First-principles data

PBE0-D3(BJ)/SMD//B3LYP-D4 gives the aqueous cleavage of the Si-O bond of Si(OH)3-OAl(OH)3⁻ (a cluster model of a silicate of Al) by HF (explicit solvation by 3 further H2O, 1 mol dm⁻³ etchant, by an associative mechanism) (remark: this method missed its lab check; includes the metal's uptake of water; the metal may hold too few waters; forms with a further bridge, which can be much lower, were left out) a Gibbs energy of the reactant complex relative to the separated reactants (25 °C) of -8.4 kJ/mol, a Gibbs energy of the first transition state relative to the separated reactants (Si-F forms, 25 °C) of 43.9 kJ/mol, a Gibbs energy of the first intermediate relative to the separated reactants (adduct, 25 °C) of 38.9 kJ/mol, a Gibbs energy of the second transition state relative to the separated reactants (2 H transfers, 25 °C) of 55.7 kJ/mol, a Gibbs energy of the second intermediate relative to the separated reactants (adduct, 25 °C) of 19.7 kJ/mol and a Gibbs energy of the third transition state relative to the separated reactants (Si-O breaks, 25 °C) of 25.3 kJ/mol.

r2SCAN+rVV10 predicts that initially bare Ir(111), after adsorbing 1.3 Br per nm² (0.76 nm² cell) has a number of broken back bonds in the cell of 0.0.

r2SCAN+rVV10 gives the band of the O-H stretch of hydrogen-bonded OH bonded to Si (2 modes per cell) at the reacting site before the step Hf-O-H* + ZrCl4 → Hf-O-ZrCl3* + HCl (earlier: HfCl4 binds at O-H and loses Cl as HCl, then H2O replaces the grafted group's Cl with OH, releasing HCl (three times)) on α-cristobalite SiO2(101) with 4.9 single silanols per nm² (1.6 nm² cell) (remark: such values missed their lab check in r2SCAN+rVV10; rough for a hydrogen-bonded group) an anharmonic wavenumber (Morse estimate) of 3072 cm-1.

rev-vdW-DF2 predicts that SiSiSi(ads) on Ru(10-15) (remark: an adsorbate's atoms are at most weakly bonded to each other; some starts fell apart, so it may be short-lived) has a shortest bond from adsorbate Si to surface Ru of 2.40 Å and a Si-Si bond length within the adsorbate of 2.82 Å.

ωB97M-V//ωB97X-D3(BJ) predicts that gaseous Ru(allyl)I(CO)2⁺ (cation of: (allyl)dicarbonyliodoruthenium) has a ground-state spin multiplicity of 2.

HSE06 hybrid DFT predicts that oxygen vacancy in amorphous indium–gallium–zinc oxide (In:Ga:Zn atomic ratio 4:1:1) (O coordination 2 In + 1 Ga, mean of 3 sites) (remark: a learned potential made the glass; not checked against measurements; the RPA puts such levels lower in energy; leaves out sites that trap nothing; some of its traps are shallow in r2SCAN, and may ionise in a larger cell) has a transition level below conduction band (+2/0) of -0.22 eV, a transition level below conduction band (+2/0, after any downhill hop at each charge) of -0.34 eV and a transition level below conduction band (+2/0, with both charges kept at one site) of -0.22 eV.

GGA-PBEsol predicts that the step along [1-10] on the (110) surface of MoSi₂ (C11b structure, unreconstructed, one layer high, from the vicinal (2 2 -1) surface with terraces 15.6 Å wide, second lowest-energy edge termination in PBEsol at midway chemical potentials, whose least coordinated atom is Si with 5 neighbours, stoichiometric, mean over the Si atoms with 9 neighbours within 3.13 Å) has an outward displacement from the bulk site (normal to the vicinal surface) of 0.09 Å and a mean change in its bond lengths from the bulk of 0.8 %.

optB88-vdW//rev-vdW-DF2 predicts that the reaction CCHO* → CCO* + H* on Mo(111) (remark: the same calculation in rev-vdW-DF2 missed its lab check) has an activation barrier from the adsorbed reactant of 0.71 eV.

detailed balance with unit sticking on rev-vdW-DF2 gives MoF5 adsorbed on Si-terminated Mo3Si(110) (remark: this method missed its lab check on binding energies; some starts fell apart, so it may be short-lived) a log10 of the desorption rate constant in s⁻¹ (200 °C) of -10.7, a log10 of the desorption rate constant in s⁻¹ (300 °C) of -5.5 and a log10 of the desorption rate constant in s⁻¹ (400 °C) of -1.9.

scalar-relativistic r2SCAN predicts that the isolated neutral Si–Cr diatomic system (lowest state found, referenced to the free atoms) (remark: not checked against measurements) has an interaction energy (0.45 Å apart) of 957.5 eV, an interaction energy (0.5 Å apart) of 710.7 eV, an interaction energy (0.6 Å apart) of 420.5 eV, an interaction energy (0.7 Å apart) of 267.1 eV, an interaction energy (0.8 Å apart) of 169.9 eV and an interaction energy (0.9 Å apart) of 103.8 eV.

CCSD(T)//ωB97X-D3(BJ) gives the removal of one bromine atom from an isolated GeOBr₂ molecule to leave GeOBr (remark: not checked against measurements) a bond dissociation energy at 0 K of 2.76 eV.

rev-vdW-DF2 gives F adlayer on the Rh(211) surface (surface cell area 1.07 nm²) (remark: the surface itself rearranges) a work function (15.0 per nm²) of 7.48 eV and a mean Bader charge per adsorbate (15.0 per nm²) of -0.53 e.